When Fe2HfSi2(010) surface in Pbcm (13.9 Å film) is calculated with PBEsol (remark: doubtful), the γ_surf is 2.61 J m⁻².
When IrNi5Zn4(110) surface in P4/mmm (3.7 Å film) is calculated with HSE06 (remark: doubtful: it includes the strain energy of another functional's geometry), the γ_surf is 1.78 J m⁻².
We ran MEAM (force field) on Fe7Pt6(10-11) surface in R-3m (12.2 Å film) and found that its γ_surf is 2.46 J m⁻².
We ran SCAN on beta-PbO2(001) surface (5.1 Å film) (remark: doubtful: it includes the strain energy of another functional's geometry) and found that its γ_surf is 1.55 J m⁻².
When the (100) surface of Rh3In in Pmmn (9.0 Å film) is calculated with r2SCAN+SOC (remark: doubtful: it includes the strain energy of another functional's geometry), the γ_surf is 1.57 J m⁻².
We ran PBEsol on Mg5In(10-10) surface in R32 (4.7 Å film) and found that its γ_surf is 0.80 J m⁻².
We ran PBEsol on the (100) surface of PbTi2O5 in Pmmn (9.3 Å film) and found that its γ_surf is 0.78 J m⁻².
We ran SevenNet-l3i5 (machine-learned potential) on ordered Mn2Ga0.5Al0.5(100) surface in Cmmm (3.9 Å film) and found that its γ_surf is 1.57 J m⁻².
When TiNb2Mo4Al(10-10) surface in R-3m (5.2 Å film) is calculated with PET-OMat-S (machine-learned potential), the γ_surf is 2.33 J m⁻².
When Al2SiS(110) surface in I-42d (7.8 Å film) is calculated with r2SCAN+D4, the γ_surf is 0.92 J m⁻².
When YCo2Ga2(100) surface in I4/mmm (6.0 Å film) is calculated with r²SCAN, the γ_surf is 2.03 J m⁻².
When BaIrPtO6(11-20) surface in P312 (7.9 Å film) is calculated with optB88-vdW (remark: doubtful: it includes the strain energy of another functional's geometry), the γ_surf is 1.28 J m⁻².
When ZrSnO4(001) surface in C2/c (5.7 Å film) is calculated with r2SCAN+rVV10, the γ_surf is 1.87 J m⁻².
We ran PBEsol on the (001) surface of Pt5P2 in C2/c (11.0 Å film) and found that its γ_surf is 1.82 J m⁻².
When Au2Al(110) surface in Cmc21 (9.6 Å film) is calculated with PBEsol, the γ_surf is 1.12 J m⁻².
When LaCuAlSi2(100) surface in I-4m2 (6.1 Å film) is calculated with WC (remark: doubtful: it includes the strain energy of another functional's geometry), the γ_surf is 1.31 J m⁻².
We ran HSE06 on MgZr2Pt(110) surface in P4mm (11.7 Å film) (remark: doubtful: it includes the strain energy of another functional's geometry) and found that its γ_surf is 1.58 J m⁻².
We ran MACE-MPA-0 (machine-learned potential) on BaCuSn3(100) surface in I4mm (4.9 Å film) and found that its γ_surf is 0.44 J m⁻².
When Zr3NbAl2C2(11-20) surface in P3m1 (6.5 Å film) is calculated with PBEsol, the γ_surf is 2.26 J m⁻².
When RuZn2Si(10-10) surface in P63/mmc (3.4 Å film) is calculated with BEEF-vdW (remark: doubtful: it includes the strain energy of another functional's geometry), the γ_surf is 1.43 J m⁻².
We ran MACE-MPA-0 (machine-learned potential) on CuAlSe2(11-20) surface in R3m (7.9 Å film) and found that its γ_surf is 0.23 J m⁻².
We ran PBEsol on Hf4TiN4(001) surface in I4/m (4.5 Å film) and found that its γ_surf is 1.80 J m⁻².
When the (11-20) surface of MgLaAu2Zn2 in P-3m1 (8.9 Å film) is calculated with r²SCAN, the γ_surf is 1.07 J m⁻².
When MoRh4Pt4(110) surface in I4/mmm (11.5 Å film) is calculated with r²SCAN, the γ_surf is 2.27 J m⁻².